Relaxed structures from a DFT study of these cases, among others:
- the reaction 1/2 I2(g) → I(surface) on initially bare Ir(111), after adsorbing 1.3 I per nm²
- the reaction I(g) → I(surface) on initially bare Ir(111), after adsorbing 1.3 I per nm²
- the reaction HI(g) → I(surface) + 1/2 H2(g) on initially bare Ir(111), after adsorbing 1.3 I per nm²
- the removal of one surface atom as Ir(g) on initially bare Ir(111), after adsorbing 1.3 I per nm²
- the removal of one surface atom as Ir(g) on bare Ir(111)
- the reaction 1/2 I2(g) → I(surface) on initially bare Ir(111), after adsorbing 3.9 I per nm²
- the reaction I(g) → I(surface) on initially bare Ir(111), after adsorbing 3.9 I per nm²
- the reaction HI(g) → I(surface) + 1/2 H2(g) on initially bare Ir(111), after adsorbing 3.9 I per nm²

They can include metastable forms and reference structures, such as a clean host or a free molecule. Learned potentials proposed many of the starting structures, and made any amorphous part.

The surface at one coverage (IIr60), relaxed in r2SCAN+rVV10 with the first 24 atoms held:
61
Lattice="9.3909 0 0 -4.6954 8.1327 0 0 0 28" pbc="T T F"
Ir 3.13 0 2
Ir 7.826 0 2
Ir 0.783 1.356 2
Ir 5.478 1.356 2
Ir -1.565 2.711 2
Ir 3.13 2.711 2
Ir 0.783 4.066 2
Ir 5.478 4.066 2
Ir -1.565 5.422 2
Ir 3.13 5.422 2
Ir -3.913 6.777 2
Ir 0.783 6.777 2
Ir 1.565 0 4.213
Ir 6.261 0 4.213
Ir -0.783 1.356 4.213
Ir 3.913 1.356 4.213
Ir 1.565 2.711 4.213
Ir 6.261 2.711 4.213
Ir -0.783 4.066 4.213
Ir 3.913 4.066 4.213
Ir -3.13 5.422 4.213
Ir 1.565 5.422 4.213
Ir -0.783 6.777 4.213
Ir 3.913 6.777 4.213
Ir 0 0 6.418
Ir 4.694 0.001 6.42
Ir 7.039 1.348 6.405
Ir 2.344 1.363 6.405
Ir -0.002 2.71 6.42
Ir 4.695 2.711 6.418
Ir 2.349 4.067 6.42
Ir 7.043 4.064 6.42
Ir 0 5.422 6.415
Ir 4.704 5.422 6.405
Ir -2.348 6.779 6.42
Ir 2.349 6.776 6.42
Ir 7.824 0.002 8.618
Ir 0.785 1.357 8.618
Ir 5.481 1.355 8.618
Ir -1.559 2.722 8.647
Ir 3.128 2.71 8.618
Ir 0.781 4.069 8.634
Ir 5.478 4.069 8.618
Ir -1.562 5.422 8.634
Ir 3.118 5.422 8.647
Ir 0.781 6.775 8.634
Ir 5.478 6.775 8.618
Ir -1.559 8.122 8.647
Ir 1.548 0.004 10.794
Ir 6.282 0.037 10.787
Ir 8.615 1.34 10.794
Ir 3.919 1.372 10.794
Ir 1.587 2.675 10.786
Ir 6.244 2.709 10.794
Ir -0.812 4.015 10.824
Ir 3.924 4.054 10.794
Ir 1.625 5.422 10.825
Ir 6.219 5.423 10.787
Ir -0.812 6.829 10.825
Ir 3.924 6.791 10.794
I 0.002 5.424 12.977

The surface at one coverage (I3Ir60), relaxed in r2SCAN+rVV10 with the first 24 atoms held:
63
Lattice="9.3909 0 0 -4.6954 8.1327 0 0 0 28" pbc="T T F"
Ir 3.13 0 2
Ir 7.826 0 2
Ir 0.783 1.356 2
Ir 5.478 1.356 2
Ir -1.565 2.711 2
Ir 3.13 2.711 2
Ir 0.783 4.066 2
Ir 5.478 4.066 2
Ir -1.565 5.422 2
Ir 3.13 5.422 2
Ir -3.913 6.777 2
Ir 0.783 6.777 2
Ir 1.565 0 4.213
Ir 6.261 0 4.213
Ir -0.783 1.356 4.213
Ir 3.913 1.356 4.213
Ir 1.565 2.711 4.213
Ir 6.261 2.711 4.213
Ir -0.783 4.066 4.213
Ir 3.913 4.066 4.213
Ir -3.13 5.422 4.213
Ir 1.565 5.422 4.213
Ir -0.783 6.777 4.213
Ir 3.913 6.777 4.213
Ir 4.696 0.002 6.42
Ir 2.342 1.355 6.4
Ir 7.043 1.355 6.394
Ir -0.003 2.711 6.42
Ir 4.696 2.708 6.42
Ir -2.347 4.064 6.421
Ir 2.347 4.066 6.423
Ir 0.002 5.426 6.4
Ir 4.698 5.417 6.4
Ir -2.348 6.777 6.423
Ir 2.349 6.779 6.42
Ir 4.693 8.132 6.42
Ir 0.789 1.355 8.611
Ir 5.466 1.355 8.629
Ir -1.56 2.721 8.629
Ir 3.136 2.72 8.641
Ir 0.787 4.057 8.641
Ir 5.475 4.072 8.611
Ir -1.576 5.421 8.641
Ir 3.12 5.423 8.641
Ir -3.908 6.787 8.641
Ir 0.779 6.772 8.611
Ir -1.559 8.124 8.641
Ir 3.136 8.123 8.629
Ir 6.275 0.025 10.781
Ir 3.978 1.356 10.824
Ir 8.58 1.356 10.78
Ir 1.545 2.723 10.799
Ir 6.276 2.687 10.78
Ir -0.815 4.01 10.825
Ir 3.913 4.043 10.8
Ir -3.11 5.41 10.799
Ir 1.585 5.435 10.799
Ir -0.781 6.801 10.799
Ir 3.881 6.834 10.824
Ir -3.151 8.122 10.8
I 2.329 1.357 13.021
I 0.01 5.439 13.021
I 4.706 5.407 13.021

The surface at one coverage (I4Ir60), relaxed in r2SCAN+rVV10 with the first 24 atoms held:
64
Lattice="9.3909 0 0 -4.6954 8.1327 0 0 0 28" pbc="T T F"
Ir 3.13 0 2
Ir 7.826 0 2
Ir 0.783 1.356 2
Ir 5.478 1.356 2
Ir -1.565 2.711 2
Ir 3.13 2.711 2
Ir 0.783 4.066 2
Ir 5.478 4.066 2
Ir -1.565 5.422 2
Ir 3.13 5.422 2
Ir -3.913 6.777 2
Ir 0.783 6.777 2
Ir 1.565 0 4.213
Ir 6.261 0 4.213
Ir -0.783 1.356 4.213
Ir 3.913 1.356 4.213
Ir 1.565 2.711 4.213
Ir 6.261 2.711 4.213
Ir -0.783 4.066 4.213
Ir 3.913 4.066 4.213
Ir -3.13 5.422 4.213
Ir 1.565 5.422 4.213
Ir -0.783 6.777 4.213
Ir 3.913 6.777 4.213
Ir 0 -0.001 6.42
Ir 4.695 -0.001 6.42
Ir 2.347 1.355 6.398
Ir 7.043 1.355 6.398
Ir 0 2.71 6.42
Ir 4.695 2.71 6.42
Ir -2.348 4.066 6.42
Ir 2.347 4.066 6.42
Ir 0 5.421 6.398
Ir 4.695 5.421 6.398
Ir -2.348 6.777 6.42
Ir 2.347 6.777 6.42
Ir 0.771 1.355 8.631
Ir 5.467 1.355 8.631
Ir -1.559 2.721 8.631
Ir 3.136 2.721 8.631
Ir 0.788 4.057 8.631
Ir 5.483 4.057 8.631
Ir -1.576 5.422 8.631
Ir 3.119 5.422 8.631
Ir -3.907 6.787 8.631
Ir 0.788 6.787 8.631
Ir -1.56 8.123 8.631
Ir 3.136 8.123 8.631
Ir -0.761 1.356 10.798
Ir 3.935 1.356 10.798
Ir 1.554 2.73 10.798
Ir 6.25 2.73 10.798
Ir -0.794 4.047 10.799
Ir 3.902 4.047 10.799
Ir -3.108 5.422 10.798
Ir 1.587 5.422 10.798
Ir -0.793 6.796 10.798
Ir 3.902 6.796 10.798
Ir -3.141 8.114 10.799
Ir 1.554 8.114 10.799
I 2.348 1.356 13.043
I 7.043 1.356 13.043
I 0 5.422 13.044
I 4.695 5.422 13.043

The surface at one coverage (I6Ir60), relaxed in r2SCAN+rVV10 with the first 24 atoms held:
66
Lattice="9.3909 0 0 -4.6954 8.1327 0 0 0 28" pbc="T T F"
Ir 3.13 0 2
Ir 7.826 0 2
Ir 0.783 1.356 2
Ir 5.478 1.356 2
Ir -1.565 2.711 2
Ir 3.13 2.711 2
Ir 0.783 4.066 2
Ir 5.478 4.066 2
Ir -1.565 5.422 2
Ir 3.13 5.422 2
Ir -3.913 6.777 2
Ir 0.783 6.777 2
Ir 1.565 0 4.213
Ir 6.261 0 4.213
Ir -0.783 1.356 4.213
Ir 3.913 1.356 4.213
Ir 1.565 2.711 4.213
Ir 6.261 2.711 4.213
Ir -0.783 4.066 4.213
Ir 3.913 4.066 4.213
Ir -3.13 5.422 4.213
Ir 1.565 5.422 4.213
Ir -0.783 6.777 4.213
Ir 3.913 6.777 4.213
Ir 9.389 -0.001 6.41
Ir 2.349 1.356 6.411
Ir 7.041 1.359 6.418
Ir -0.003 2.715 6.405
Ir 4.696 2.717 6.399
Ir -2.347 4.068 6.422
Ir 2.344 4.069 6.418
Ir -0.002 5.421 6.422
Ir 4.697 5.414 6.413
Ir -2.343 6.767 6.399
Ir 2.342 6.78 6.399
Ir 0.005 8.127 6.413
Ir 7.83 0.007 8.602
Ir 5.483 1.349 8.621
Ir 0.781 1.358 8.582
Ir 3.122 2.712 8.601
Ir 5.495 4.077 8.629
Ir 3.134 5.414 8.621
Ir -3.904 6.771 8.628
Ir 0.765 6.769 8.63
Ir -1.565 8.121 8.629
Ir -1.573 2.725 8.665
Ir 0.774 4.08 8.665
Ir -1.569 5.428 8.719
Ir 3.907 1.344 10.745
Ir 3.925 6.777 10.743
Ir -3.124 8.121 10.749
Ir 6.265 0.02 10.772
Ir -0.777 1.362 10.783
Ir 1.557 2.709 10.782
Ir 6.286 2.715 10.802
Ir 3.893 4.072 10.771
Ir 1.549 5.402 10.802
Ir 6.231 5.44 10.927
Ir -0.784 6.811 10.926
Ir -0.777 4.056 10.955
I 4.587 2.648 12.937
I 2.459 6.84 12.938
I 0.867 1.208 12.961
I -0.671 3.889 13.625
I 5.737 5.67 13.605
I -0.729 7.362 13.606

A gas (IIr, net moment 2 μB), relaxed in r2SCAN+rVV10:
2
IIr
Ir 0.048 0.029 -1.213
I -0.048 -0.029 1.213

The surface at one coverage (I9Ir60), relaxed in r2SCAN+rVV10 with the first 24 atoms held:
69
Lattice="9.3909 0 0 -4.6954 8.1327 0 0 0 28" pbc="T T F"
Ir 3.13 0 2
Ir 7.826 0 2
Ir 0.783 1.356 2
Ir 5.478 1.356 2
Ir -1.565 2.711 2
Ir 3.13 2.711 2
Ir 0.783 4.066 2
Ir 5.478 4.066 2
Ir -1.565 5.422 2
Ir 3.13 5.422 2
Ir -3.913 6.777 2
Ir 0.783 6.777 2
Ir 1.565 0 4.213
Ir 6.261 0 4.213
Ir -0.783 1.356 4.213
Ir 3.913 1.356 4.213
Ir 1.565 2.711 4.213
Ir 6.261 2.711 4.213
Ir -0.783 4.066 4.213
Ir 3.913 4.066 4.213
Ir -3.13 5.422 4.213
Ir 1.565 5.422 4.213
Ir -0.783 6.777 4.213
Ir 3.913 6.777 4.213
Ir 0.002 0.002 6.41
Ir 2.34 1.345 6.408
Ir 7.033 1.365 6.404
Ir 0.003 2.724 6.414
Ir 4.692 2.707 6.412
Ir 2.358 4.063 6.406
Ir 7.037 4.067 6.407
Ir 0.001 5.424 6.402
Ir 4.699 5.425 6.415
Ir -2.346 6.776 6.42
Ir 2.359 6.776 6.387
Ir -0.003 8.117 6.416
Ir 7.821 0.001 8.631
Ir 0.788 1.328 8.61
Ir 3.13 2.711 8.644
Ir 7.815 2.71 8.612
Ir 0.772 4.077 8.631
Ir 5.491 4.085 8.638
Ir -1.601 5.414 8.623
Ir 3.143 5.426 8.603
Ir 0.786 6.781 8.621
Ir 3.124 0.007 8.658
Ir 5.464 1.346 8.663
Ir -3.884 6.757 8.669
Ir 8.607 1.33 10.746
Ir 3.903 4.082 10.745
Ir -0.757 6.752 10.742
Ir 3.897 6.773 10.749
Ir 1.546 2.743 10.793
Ir 6.278 2.706 10.752
Ir -0.795 4.071 10.77
Ir 1.54 5.418 10.753
Ir 1.589 0.013 10.866
Ir 3.932 1.423 10.904
Ir 1.552 8.109 10.88
I 0.553 1.527 13.014
I 4.089 5.421 13.002
I -2.003 6.749 12.961
I 7.21 3.515 13.055
I 1.737 7.87 13.528
I 3.85 2.03 13.581
Ir -0.584 7.88 14.771
I -0.144 5.39 15.727
I -2.883 8.107 16.13
I 5.491 0.823 16.781

The surface at one coverage (I9Ir60), relaxed in r2SCAN+rVV10 with the first 24 atoms held:
69
Lattice="9.3909 0 0 -4.6954 8.1327 0 0 0 28" pbc="T T F"
Ir 3.13 0 2
Ir 7.826 0 2
Ir 0.783 1.356 2
Ir 5.478 1.356 2
Ir -1.565 2.711 2
Ir 3.13 2.711 2
Ir 0.783 4.066 2
Ir 5.478 4.066 2
Ir -1.565 5.422 2
Ir 3.13 5.422 2
Ir -3.913 6.777 2
Ir 0.783 6.777 2
Ir 1.565 0 4.213
Ir 6.261 0 4.213
Ir -0.783 1.356 4.213
Ir 3.913 1.356 4.213
Ir 1.565 2.711 4.213
Ir 6.261 2.711 4.213
Ir -0.783 4.066 4.213
Ir 3.913 4.066 4.213
Ir -3.13 5.422 4.213
Ir 1.565 5.422 4.213
Ir -0.783 6.777 4.213
Ir 3.913 6.777 4.213
Ir 0.002 0.002 6.41
Ir 2.34 1.345 6.408
Ir 7.033 1.365 6.404
Ir 0.003 2.724 6.414
Ir 4.692 2.708 6.412
Ir 2.358 4.063 6.406
Ir 7.037 4.067 6.407
Ir 0.001 5.424 6.402
Ir 4.699 5.425 6.415
Ir -2.346 6.776 6.42
Ir 2.359 6.776 6.387
Ir -0.003 8.117 6.416
Ir 7.821 0.001 8.632
Ir 0.787 1.329 8.611
Ir 3.13 2.71 8.645
Ir 7.816 2.71 8.613
Ir 0.772 4.077 8.631
Ir 5.491 4.085 8.638
Ir -1.6 5.415 8.623
Ir 3.143 5.426 8.603
Ir 0.786 6.781 8.622
Ir 3.124 0.007 8.659
Ir 5.464 1.346 8.664
Ir -3.884 6.757 8.669
Ir 8.606 1.33 10.749
Ir 3.904 4.081 10.745
Ir -0.757 6.752 10.744
Ir 3.898 6.773 10.749
Ir 1.546 2.743 10.794
Ir 6.277 2.706 10.752
Ir -0.796 4.072 10.77
Ir 1.541 5.417 10.753
Ir 1.589 0.014 10.864
Ir 3.932 1.423 10.906
Ir 1.553 8.108 10.883
I 0.554 1.534 13.015
I 4.076 5.421 13.003
I -2.006 6.75 12.961
I 7.208 3.516 13.055
I 1.738 7.878 13.531
I 3.851 2.028 13.584
Ir -0.584 7.876 14.773
I -0.148 5.386 15.726
I -2.882 8.106 16.131
I 5.494 0.815 16.784
